Calculations on an inhibitor layer of (dimethylamino)trimethylsilane (bound by SiMe3(NMe2) + H* → SiC3H9* + C2H7N) on hydroxylated rutile SnO2(110), with 4.7 terminal OH and 4.7 bridging OH per nm² (1.29 nm² cell) with optB88-vdW//r2SCAN+rVV10 (remark: r2SCAN+rVV10 missed its lab check on layers' densities and losses; this layer may not form) yield a reaction energy per molecule for raising the grafting density from 0 to 0.8 nm⁻² of -0.83 eV, a reaction energy per molecule for raising the grafting density from 0.8 to 1.6 nm⁻² of -0.92 eV, a reaction energy per molecule for raising the grafting density from 1.6 to 2.3 nm⁻² of -1.05 eV and a reaction energy per molecule for raising the grafting density from 2.3 to 3.1 nm⁻² of 0.39 eV.
Calculations on an ordered monolayer of the phosphonic acid C18H39O3P (R-PO(OH)2 → RPO3H* + H*, R = octadecyl, H* on a surface anion) on TiO2(101) (anatase, clean surface) with r2SCAN+rVV10 on rev-vdW-DF2 geometries (remark: not checked against measurements; a small difference, which magnifies errors; at one density or more, protons moved, so the layer isn't quite the equation's product) yield a reaction energy per additional molecule as coverage goes from 3.45 to 5.17 nm⁻² (negative if favourable) of -3.1 eV.
With RPBE//r2SCAN+rVV10, we obtain for an inhibitor layer of ethanethiol (bound by EtSH → C2H5S* + ½ H2) on bare Cu(111) surface (1.48 nm² cell) (remark: r2SCAN+rVV10 missed its lab check on layers' densities and losses) a reaction energy per molecule for raising the grafting density from 0 to 0.7 nm⁻² of -0.32 eV, a reaction energy per molecule for raising the grafting density from 0.7 to 1.3 nm⁻² of -0.18 eV, a reaction energy per molecule for raising the grafting density from 1.3 to 2 nm⁻² of -0.21 eV, a reaction energy per molecule for raising the grafting density from 2 to 2.7 nm⁻² of -0.08 eV, a reaction energy per molecule for raising the grafting density from 2.7 to 3.4 nm⁻² of -0.21 eV and a reaction energy per molecule for raising the grafting density from 3.4 to 4 nm⁻² of -0.07 eV.
Calculations on an inhibitor layer of (dimethylamino)dimethyl(octyl)silane (bound by SiMe2(nOct)(NMe2) + H* → SiC10H23* + C2H7N) on non-crystalline Al2O3 with 7.2 surface OH groups per square nanometer (1.11 nm² cell) with HSE06-D3(BJ)//r2SCAN+rVV10 (remark: r2SCAN+rVV10 missed its lab check on layers' densities and losses; one patch of a glass that a learned potential made; the slab has a lower form) yield a reaction energy per molecule for raising the grafting density from 0 to 0.9 nm⁻² of -1.81 eV, a reaction energy per molecule for raising the grafting density from 0.9 to 1.8 nm⁻² of -1.30 eV, a reaction energy per molecule for raising the grafting density from 1.8 to 2.7 nm⁻² of -1.28 eV and a reaction energy per molecule for raising the grafting density from 2.7 to 3.6 nm⁻² of -0.78 eV.
Calculations on an inhibitor layer of (tert-butyl)(dimethylamino)dimethylsilane (bound by SiMe2(tBu)(NMe2) + H* → SiC6H15* + C2H7N) on SiOCH, modeled as methylated amorphous SiO2 with 2.8 Si-CH3 and 1.4 OH per nm² (1.45 nm² cell) with optB88-vdW//r2SCAN+rVV10 (remark: r2SCAN+rVV10 missed its lab check on layers' densities and losses; one more molecule would fit; one patch of a glass that a learned potential made; the slab may have a lower form) yield a reaction energy per molecule for raising the grafting density from 0 to 0.7 nm⁻² of -1.21 eV and a reaction energy per molecule for raising the grafting density from 0.7 to 1.4 nm⁻² of -0.49 eV.
Calculations on an inhibitor layer of methanethiol (bound by MeSH + OH* → CH3S* + H2O) on non-crystalline HfO2 with 6.7 surface OH groups per square nanometer (1.19 nm² cell) with rev-vdW-DF2//r2SCAN+rVV10 (remark: r2SCAN+rVV10 missed its lab check on layers' densities and losses; one patch of a glass that a learned potential made) yield a reaction energy per molecule for raising the grafting density from 0 to 0.8 nm⁻² of 0.08 eV, a reaction energy per molecule for raising the grafting density from 0.8 to 1.7 nm⁻² of 0.14 eV, a reaction energy per molecule for raising the grafting density from 1.7 to 2.5 nm⁻² of -0.12 eV, a reaction energy per molecule for raising the grafting density from 2.5 to 3.3 nm⁻² of 0.27 eV and a reaction energy per molecule for raising the grafting density from 3.3 to 4.2 nm⁻² of 0.67 eV.
With optB88-vdW//r2SCAN+rVV10, we obtain for an inhibitor layer of bis(dimethylamino)dimethylsilane (bound by SiMe2(NMe2)2 → SiC6H17N2* + ½ H2) on bare Pt(111) surface (1.67 nm² cell) (remark: r2SCAN+rVV10 missed its lab check on layers' densities and losses) a reaction energy per molecule for raising the grafting density from 0 to 0.6 nm⁻² of -1.76 eV.
Calculations on an ordered monolayer of the thiol C8H18S (R-SH → RS* + ½ H2, R = octyl) on bare Ta(110) with BEEF-vdW on rev-vdW-DF2 geometries (remark: not checked against measurements; a small difference, which magnifies errors) yield a reaction energy per additional molecule as coverage goes from 3.72 to 4.35 nm⁻² (negative if favourable) of -2.9 eV and a reaction energy per additional molecule as coverage goes from 4.35 to 5.21 nm⁻² (negative if favourable) of -1.0 eV.
Calculations on an ordered monolayer of the thiol C11H22S (R-SH → RS* + ½ H2, R = undec-10-enyl) on bare W(110) with rev-vdW-DF2 (remark: not checked against measurements; a small difference, which magnifies errors) yield a reaction energy per additional molecule as coverage goes from 3.54 to 4.04 nm⁻² (negative if favourable) of -2.5 eV and a reaction energy per additional molecule as coverage goes from 4.04 to 4.72 nm⁻² (negative if favourable) of -3.4 eV.
With rev-vdW-DF2//r2SCAN+rVV10, we obtain for an inhibitor layer of trichloro(propyl)silane (bound by Si(nPr)Cl3 + H* → SiC3H7Cl2* + HCl) on amorphous Si3N4 with 4.3 NH2 and 4.3 NH per nm² (1.16 nm² cell) (remark: r2SCAN+rVV10 missed its lab check on layers' densities and losses; one patch of a glass that a learned potential made; sensitive to the site; the slab has a lower form) a reaction energy per molecule for raising the grafting density from 0 to 0.9 nm⁻² of -0.52 eV, a reaction energy per molecule for raising the grafting density from 0.9 to 1.7 nm⁻² of -0.21 eV, a reaction energy per molecule for raising the grafting density from 1.7 to 2.6 nm⁻² of 0.13 eV and a reaction energy per molecule for raising the grafting density from 2.6 to 3.4 nm⁻² of 0.72 eV.
Calculations on an ordered monolayer of the thiol C6H5F9S (R-SH → RS* + H*, R = 1H,1H,2H,2H-perfluorohexyl, H* on a surface anion) on adsorbate-free Cu2O(111) with optB88-vdW on rev-vdW-DF2 geometries (remark: not checked against measurements; a non-stoichiometric surface may be more stable; a small difference, which magnifies errors; at one density or more, includes a rearrangement of the surface) yield a reaction energy per additional molecule as coverage goes from 1.61 to 2.15 nm⁻² (negative if favourable) of -2.5 eV and a reaction energy per additional molecule as coverage goes from 2.15 to 3.23 nm⁻² (negative if favourable) of -2.0 eV.
With optB88-vdW//r2SCAN+rVV10, we obtain for an inhibitor layer of pyrrole (bound by pyrrole → C4H4N* + ½ H2) on bare Mo(110) (1.54 nm² cell) (remark: r2SCAN+rVV10 missed its lab check on layers' densities and losses) a reaction energy per molecule for raising the grafting density from 0 to 0.7 nm⁻² of -1.84 eV, a reaction energy per molecule for raising the grafting density from 0.7 to 1.3 nm⁻² of -1.90 eV, a reaction energy per molecule for raising the grafting density from 1.3 to 2 nm⁻² of -1.98 eV, a reaction energy per molecule for raising the grafting density from 2 to 2.6 nm⁻² of -1.84 eV, a reaction energy per molecule for raising the grafting density from 2.6 to 3.3 nm⁻² of -1.26 eV and a reaction energy per molecule for raising the grafting density from 3.3 to 3.9 nm⁻² of -0.56 eV.
Calculations on an ordered monolayer of the thiol C11H25NS (R-SH → RS* + ½ H2, R = 11-aminoundecyl) on pristine Au(111) with optB88-vdW on rev-vdW-DF2 geometries (remark: not checked against measurements; without the metal adatoms that real thiolates bind; without the herringbone reconstruction; a small difference, which magnifies errors) yield a reaction energy per additional molecule as coverage goes from 3.92 to 4.58 nm⁻² (negative if favourable) of -2.2 eV and a reaction energy per additional molecule as coverage goes from 4.58 to 5.49 nm⁻² (negative if favourable) of -1.2 eV.
Calculations on an inhibitor layer of acetic acid (bound by AcOH → C2H3O2* + H*) on bare C54-phase TiSi2(001) (1.57 nm² cell) with optB88-vdW//r2SCAN+rVV10 (remark: r2SCAN+rVV10 missed its lab check on layers' densities and losses; the slab has a lower form) yield a reaction energy per molecule for raising the grafting density from 0 to 0.6 nm⁻² of -2.54 eV, a reaction energy per molecule for raising the grafting density from 0.6 to 1.3 nm⁻² of -2.53 eV, a reaction energy per molecule for raising the grafting density from 1.3 to 1.9 nm⁻² of -2.29 eV, a reaction energy per molecule for raising the grafting density from 1.9 to 2.6 nm⁻² of -1.95 eV, a reaction energy per molecule for raising the grafting density from 2.6 to 3.2 nm⁻² of -2.26 eV and a reaction energy per molecule for raising the grafting density from 3.2 to 3.8 nm⁻² of -1.12 eV.
With optB88-vdW on rev-vdW-DF2 geometries, we obtain for an ordered monolayer of the thiol C4H10S (R-SH → RS* + ½ H2, R = butyl) on pristine Ru(0001) (remark: not checked against measurements; a small difference, which magnifies errors) a reaction energy per additional molecule as coverage goes from 3.97 to 4.54 nm⁻² (negative if favourable) of -1.9 eV and a reaction energy per additional molecule as coverage goes from 4.54 to 5.29 nm⁻² (negative if favourable) of -2.5 eV.
Calculations on an inhibitor layer of butanethiol (bound by BuSH + Cl* → C4H9S* + HCl) on silicon (100) surface, 2×1 dimer reconstruction, with one chlorine atom on each dimer atom (1.18 nm² cell) with ωB97M-V//r2SCAN+rVV10 (remark: r2SCAN+rVV10 missed its lab check on layers' densities and losses; this layer may not form) yield a reaction energy per molecule for raising the grafting density from 0 to 0.8 nm⁻² of 0.06 eV, a reaction energy per molecule for raising the grafting density from 0.8 to 1.7 nm⁻² of 0.05 eV, a reaction energy per molecule for raising the grafting density from 1.7 to 2.5 nm⁻² of -0.10 eV, a reaction energy per molecule for raising the grafting density from 2.5 to 3.4 nm⁻² of 0.05 eV, a reaction energy per molecule for raising the grafting density from 3.4 to 4.2 nm⁻² of 0.06 eV and a reaction energy per molecule for raising the grafting density from 4.2 to 5.1 nm⁻² of 0.23 eV.
With ωB97M-V//r2SCAN+rVV10, we obtain for an inhibitor layer of (dimethylamino)trimethylsilane (bound by SiMe3(NMe2) + H* → SiC3H9* + C2H7N) on model native oxide of Mo: a-MoO3, 4.1 OH nm⁻² (1.46 nm² cell) (remark: r2SCAN+rVV10 missed its lab check on layers' densities and losses; one patch of a glass that a learned potential made) a reaction energy per molecule for raising the grafting density from 0 to 0.7 nm⁻² of -1.03 eV, a reaction energy per molecule for raising the grafting density from 0.7 to 1.4 nm⁻² of -0.98 eV, a reaction energy per molecule for raising the grafting density from 1.4 to 2 nm⁻² of -0.89 eV, a reaction energy per molecule for raising the grafting density from 2 to 2.7 nm⁻² of -0.49 eV and a reaction energy per molecule for raising the grafting density from 2.7 to 3.4 nm⁻² of -0.59 eV.
With ωB97M-V//r2SCAN+rVV10, we obtain for an inhibitor layer of pyridine (bound by pyridine → pyridine*) on amorphous Ta2O5 with 4.7 OH per nm² (1.27 nm² cell) (remark: r2SCAN+rVV10 missed its lab check on layers' densities and losses; one more molecule would fit; one patch of a glass that a learned potential made; the slab has a lower form) a reaction energy per molecule for raising the grafting density from 0.8 to 1.6 nm⁻² of -1.37 eV and a reaction energy per molecule for raising the grafting density from 1.6 to 2.4 nm⁻² of -0.92 eV.
Calculations on an inhibitor layer of CF3COOH (bound by CF3COOH → C2O2F3* + ½ H2) on TiN(100) (clean surface) (1.78 nm² cell) with rev-vdW-DF2//r2SCAN+rVV10 (remark: r2SCAN+rVV10 missed its lab check on layers' densities and losses) yield a reaction energy per molecule for raising the grafting density from 0 to 0.6 nm⁻² of -2.46 eV, a reaction energy per molecule for raising the grafting density from 0.6 to 1.1 nm⁻² of -2.43 eV, a reaction energy per molecule for raising the grafting density from 1.1 to 1.7 nm⁻² of -2.32 eV, a reaction energy per molecule for raising the grafting density from 1.7 to 2.2 nm⁻² of -2.42 eV, a reaction energy per molecule for raising the grafting density from 2.2 to 3.4 nm⁻² of -2.32 eV and a reaction energy per molecule for raising the grafting density from 3.4 to 3.9 nm⁻² of -2.17 eV.
Calculations on an ordered monolayer of the thiol C8H18S (R-SH → RS* + H*, R = octyl, H* on a surface anion) on bare monoclinic WO3(001) with rev-vdW-DF2 (remark: not checked against measurements; a small difference, which magnifies errors; at one density or more, protons moved, so the layer isn't quite the equation's product) yield a reaction energy per additional molecule as coverage goes from 1.84 to 3.69 nm⁻² (negative if favourable) of -1.6 eV.
With rev-vdW-DF2, we obtain for an ordered monolayer of the thiol C11H24OS (R-SH → RS* + ½ H2, R = 11-hydroxyundecyl) on pristine Co(0001) (remark: not checked against measurements; a small difference, which magnifies errors) a reaction energy per additional molecule as coverage goes from 3.81 to 4.76 nm⁻² (negative if favourable) of -2.7 eV and a reaction energy per additional molecule as coverage goes from 4.76 to 5.44 nm⁻² (negative if favourable) of -2.9 eV.
With optB88-vdW//r2SCAN+rVV10, we obtain for an inhibitor layer of (dimethylamino)trimethylsilane (bound by SiMe3(NMe2) + H* → SiC3H9* + C2H7N) on disordered RuO2 on Ru(0001) with an OH density of 3.8 nm⁻² (ruthenium native-oxide model) (1.57 nm² cell) (remark: r2SCAN+rVV10 missed its lab check on layers' densities and losses; its electronic state is in doubt; one patch of a glass that a learned potential made) a reaction energy per molecule for raising the grafting density from 0 to 0.6 nm⁻² of -1.10 eV, a reaction energy per molecule for raising the grafting density from 0.6 to 1.3 nm⁻² of -1.16 eV, a reaction energy per molecule for raising the grafting density from 1.3 to 1.9 nm⁻² of -1.05 eV, a reaction energy per molecule for raising the grafting density from 1.9 to 2.5 nm⁻² of -0.64 eV and a reaction energy per molecule for raising the grafting density from 2.5 to 3.2 nm⁻² of 0.81 eV.